Task: estimate the MACE-MPA-0 (machine-learned potential) result for Cl_Se (site 6 of 6) in W3TaSe6Te2 (P3m1) (sublattice concentration 1/18) (remark: doubtful: it includes the strain energy of another functional's geometry).
Answer: substitution energy 0.43 eV

Task: estimate the PBEsol result for Ru_Zr in reidite (zirconium(IV) silicate) (sublattice concentration 1/4).
Answer: substitution energy 10.45 eV

Q: What does r²SCAN+rVV10 give for Ni_Fe in strontium iron gallium oxide Sr3Fe2GaO9 (P-3m1) (sublattice concentration 1/6)?
A: The substitution energy is 2.38 eV.

Task: estimate the MACE-MPA-0 (machine-learned potential) result for Ge_Ga (4-fold site) in strontium platinum gallium silicide Sr2Pt4Ga3Si (C222) (sublattice concentration 1/9) (remark: doubtful: it relaxed to a cell whose proportions differ from the given one's by over 8%).
Answer: substitution energy 0.24 eV

Q: What does PBEsol give for Cr_Ta in bcc elemental tantalum (sublattice concentration 1/32)?
A: The substitution energy is 0.38 eV.

Task: estimate the optB88-vdW result for Sn substituting for Ga (site 3 of 3) in Ba2Pt3PdGa4 (C222) (1 in 12) (remark: doubtful: it includes the strain energy of another functional's geometry).
Answer: substitution energy 0.45 eV

Task: estimate the LDA result for Al substituting for Zn in La2ZnN2 (I4/mmm) (1 in 5) (remark: doubtful: it includes the strain energy of another functional's geometry).
Answer: substitution energy -0.80 eV

Q: What does HSE06 give for Si_Al (site 2 of 5) in ordered Ga0.375Al0.625As (Pm) (sublattice concentration 1/10) (remark: doubtful: it includes the strain energy of another functional's geometry)?
A: The substitution energy is 2.29 eV.

Q: What does PBEsol give for Pb_Cu in hexagonal delafossite CuYO2 (sublattice concentration 1/8)?
A: The substitution energy is 1.54 eV.

Q: What does LAK give for Mg substituting for Pt in Pt2B (P63/mmc) (1 in 16) (remark: doubtful: it includes the strain energy of another functional's geometry)?
A: The substitution energy is -1.59 eV.

Q: What does PBEsol give for P_As in calcium rhodium arsenide Ca2Rh2As (P-1) (sublattice concentration 1/6)?
A: The substitution energy is -0.48 eV.

Q: What does PBEsol give for N substituting for O in IrO2 (Pa-3) (1 in 16)?
A: The substitution energy is 1.69 eV.

Task: estimate the r2SCAN result for Gd_Ti in antiferrodistortive strontium titanium trioxide (sublattice concentration 1/8).
Answer: substitution energy 3.81 eV

Q: What does LDA give for P_O (site 1 of 2) in barium rhodium oxide BaRh4O8 (R-3m) (sublattice concentration 1/16) (remark: doubtful: it includes the strain energy of another functional's geometry)?
A: The substitution energy is 2.29 eV.

Task: estimate the PET-OMat-S (machine-learned potential) result for Ga_Zn in TaNi9Zn2 intermetallic (P4/mmm) (sublattice concentration 1/8).
Answer: substitution energy -0.68 eV

Q: What does HSE06 give for Li_Zn in Nb2CuZn3 intermetallic (P6_3/mmc) (sublattice concentration 1/18)?
A: The substitution energy is 1.02 eV.

Task: estimate the r2SCAN result for Pb_Si (site 3 of 3) in magnesium silicide Mg9Si5 (P6_3/m) (sublattice concentration 1/10).
Answer: substitution energy 0.20 eV

Q: What does r²SCAN+D3(BJ) give for O_N (site 2 of 3) in yttrium tungsten nitride YWN3 (Pm) (sublattice concentration 1/21) (remark: doubtful: it includes the strain energy of another functional's geometry)?
A: The substitution energy is -2.57 eV.

Task: estimate the r²SCAN+D3(BJ)-ATM result for As_Te in WSTe (P-6m2) (sublattice concentration 1/8).
Answer: substitution energy 0.35 eV

Q: What does r²SCAN+rVV10 give for Ni_Pt in MgTiIrPt intermetallic (I-4m2) (sublattice concentration 1/8)?
A: The substitution energy is 1.35 eV.

Q: What does MACE-MPA-0 (machine-learned potential) give for Se substituting for O (next to 2 Ta) in Sr2TaNb4O9 (P4/mmm) (1 in 18)?
A: The substitution energy is 3.69 eV.

Q: What does SevenNet-l3i5 (machine-learned potential) give for Sb_Al in D03-ordered triiron aluminide (sublattice concentration 1/8)?
A: The substitution energy is 1.27 eV.

Q: What does r2SCAN give for Ir substituting for Ru (site 2 of 3) in Ca2Ru3O8 (P1) (1 in 6) (remark: doubtful)?
A: The substitution energy is 0.95 eV.

Q: What does TM give for P_Si (site 3 of 3) in ordered Si0.5Ge0.1Sn0.4 (I-4m2) (sublattice concentration 1/15) (remark: doubtful: it includes the strain energy of another functional's geometry)?
A: The substitution energy is 0.28 eV.

Task: estimate the PBEsol result for Zn_In (site 1 of 5) in Ba2AgIn7 intermetallic (C222) (sublattice concentration 1/21).
Answer: substitution energy 0.19 eV

Q: What does MACE-MPA-0 (machine-learned potential) give for Sb_Hg in mercury rhodium fluoride HgRhF6 (R-3) (sublattice concentration 1/4)?
A: The substitution energy is -3.50 eV.

Q: What does PBEsol give for Se substituting for O (next to 1 Mg and 3 Ti) in karrooite (MgTi2O5) (Cmcm) (1 in 30)?
A: The substitution energy is 5.86 eV.

Task: estimate the PBEsol result for Sb substituting for As (5-fold site) in HfZrGe2As2 (P4mm) (1 in 8).
Answer: substitution energy 0.67 eV

Q: What does WC give for As substituting for Te in PbCdSeTe (R3m) (1 in 7) (remark: doubtful: it includes the strain energy of another functional's geometry)?
A: The substitution energy is 1.52 eV.

Q: What does HSE06 give for Sn substituting for Al in Ti2Cu3Al (P63/mmc) (1 in 6)?
A: The substitution energy is 0.29 eV.

Task: estimate the optPBE-vdW result for Cu_Zn (site 6 of 7) in ordered Cd0.125Zn0.875Te (Cm) (sublattice concentration 1/21) (remark: doubtful: it includes the strain energy of another functional's geometry).
Answer: substitution energy 1.14 eV

Q: What does r2SCAN give for In_Au (5-fold site) in Sr2Au3AgGa4 intermetallic (C222) (sublattice concentration 1/9)?
A: The substitution energy is 0.73 eV.